AlSiTe3 in P-31m by r2SCAN+rVV10 -> theoretical least direct gap 1.56 eV, theoretical band gap with spin-orbit coupling 1.21 eV
NaCdAs in Pnma, no. 62 by r2SCAN+SOC (remark: The undoped crystal's own electrons and holes change the coefficient by 10 μV/K or more up to 10¹⁹ per cm³ at 300 K, up to 10¹⁹ at 600 K and up to 10²⁰ at 900 K, and the second set's often at heavier doping and lower temperature too. Those values, of which some even have their sign reversed, hang on the gap, and on giving electrons and holes the same relaxation time. r2SCAN can close a real gap. HSE06 gives these bands a gap of 0.14 eV) -> undoped carriers of each sign (300 K) 3.5e+17 per cm³, undoped carriers of each sign (600 K) 2e+18 per cm³, undoped carriers of each sign (900 K) 5.6e+18 per cm³
L12 MnZn<sub>3</sub> by r²SCAN -> highest phonon frequency 245 cm-1, mean phonon frequency 155 cm-1, Debye temperature of the mean phonon frequency 297 K, widest phonon gap 0 cm-1, zero point energy 28.8 meV/atom, isochoric specific heat at 298 K 0.378 J/(g K)
Sr5Ge3 in I4/mcm, holes by r2SCAN+SOC (remark: The undoped crystal's own electrons and holes change the coefficient by 10 μV/K or more up to 10²¹ per cm³ at 300 K, up to 10²¹ at 600 K and up to 10²¹ at 900 K, and the second set's often at heavier doping and lower temperature too. Those values, of which some even have their sign reversed, hang on the overlap, and on giving electrons and holes the same relaxation time. r2SCAN can close a real gap. HSE06 gives these bands no gap) -> Seebeck coefficient at 600 K (doping 1e+18 per cm³) 8 μV/K, Seebeck coefficient at 600 K (doping 1e+19 per cm³) 8 μV/K, Seebeck coefficient at 600 K (doping 1e+20 per cm³) 12 μV/K, Seebeck coefficient at 600 K (doping 1e+21 per cm³) 21 μV/K
Bi<sub>2</sub>NiAlO<sub>6</sub> in R3, no. 146, evaluated at temperature T = 300 K by r2SCAN+U -> lattice thermal conductivity 4.2 W/(m K), isotopically pure lattice thermal conductivity 4.2 W/(m K), lattice thermal conductivity in 100 nm grains 2.7 W/(m K), lattice thermal diffusivity 1.5 mm²/s, isochoric heat capacity 2.84 MJ/(m³ K), heat capacity weighted anharmonic linewidth percent of frequency 3.0
lithium ammonium monofluorophosphate in P2<sub>1</sub>/c, no. 14, conduction electrons by r2SCAN+SOC -> highest power factor over relaxation time (300 K) 3.0 ×10¹⁰ W/(m K² s), highest power factor over relaxation time (600 K) 8.5 ×10¹⁰ W/(m K² s), highest power factor over relaxation time (900 K) 15 ×10¹⁰ W/(m K² s)
SrPtRuO<sub>6</sub> in P312, no. 149 by r²SCAN -> mean phonon frequency 343 cm-1, Debye temperature of the mean phonon frequency 658 K, widest phonon gap 123 cm-1, zero point energy 63.8 meV/atom, isochoric specific heat at 298 K 0.362 J/(g K)
Bi<sub>2</sub>Te<sub>2</sub>Se in P2<sub>1</sub>/m, no. 11, conduction electrons by r2SCAN+SOC (remark: The undoped crystal's own electrons and holes change the coefficient by 10 μV/K or more up to 10¹⁹ per cm³ at 300 K, up to 10²⁰ at 600 K and up to 10²⁰ at 900 K, and the second set's often at heavier doping and lower temperature too. Those values hang on the gap, and on giving electrons and holes the same relaxation time. r2SCAN usually makes a gap too narrow. HSE06 gives these bands a gap of 0.17 eV) -> Seebeck coefficient at 900 K (doping 1e+18 per cm³) -130 μV/K, Seebeck coefficient at 900 K (doping 1e+19 per cm³) -134 μV/K, Seebeck coefficient at 900 K (doping 1e+20 per cm³) -160 μV/K, Seebeck coefficient at 900 K (doping 1e+21 per cm³) -75 μV/K
CsCr<sub>5</sub>S<sub>8</sub> in C2/m, no. 12 by r²SCAN -> mean on site force constant (Cs) 42 N/m, mean on site force constant (Cr) 181 N/m, mean on site force constant (S) 142 N/m
Ti<sub>2</sub>Ni<sub>2</sub>SnSb in I-42d, no. 122 by r²SCAN -> rms displacement along one axis at 0 K (Ti) 0.043 Å, rms displacement along one axis at 0 K (Ni) 0.041 Å, rms displacement along one axis at 0 K (Sn) 0.033 Å, rms displacement along one axis at 0 K (Sb) 0.033 Å
NiFeV<sub>4</sub>O<sub>12</sub> in C2, no. 5 by HSE06 -> electronic permittivity 4.20, refractive index 2.05, birefringence 0.056, reflectance below the gap 0.118, electronic polarisability 29.6 Å³ per formula unit
IrBiP in P2<sub>1</sub>/c, no. 14, conduction electrons by HSE06+SOC -> Seebeck coefficient at 300 K (doping 1e+18 per cm³) -478 μV/K, Seebeck coefficient at 300 K (doping 1e+19 per cm³) -280 μV/K, Seebeck coefficient at 300 K (doping 1e+20 per cm³) -96 μV/K, Seebeck coefficient at 300 K (doping 1e+21 per cm³) -41 μV/K